- Mn$_{2}$TeO$_{6}$ [P312, #149]: r2SCAN+rVV10 calculated band gap E$_{g}$ 1.15 eV
- Sc$_{2}$RhAgBi$_{2}$ [P$\bar{4}$m2, #115]: hybrid DFT (HSE06) calculated band gap E$_{g}$ 0.19 eV
- RbTl$_{2}$TaS$_{4}$ [I$\bar{4}$2m, #121]: DFT (r2SCAN) calculated band gap E$_{g}$ 2.95 eV
- KInI$_{4}$ [I$\bar{4}$, #82]: DFT (r2SCAN) calculated band gap E$_{g}$ 3.07 eV
- Cs$_{3}$Au$_{3}$Sb$_{2}$ [Cmcm, #63]: hybrid DFT (HSE06) calculated band gap E$_{g}$ 1.72 eV
- K2ZnSiTe4 [C2]: hybrid DFT (HSE06) calculated band gap E$_{g}$ 2.23 eV
- beta-sodium bisulphate: an optimally tuned hybrid calculated band gap E$_{g}$ 10.44 eV
- NaBa2ReH6 [Fm-3m]: hybrid DFT (HSE06) calculated band gap E$_{g}$ 1.96 eV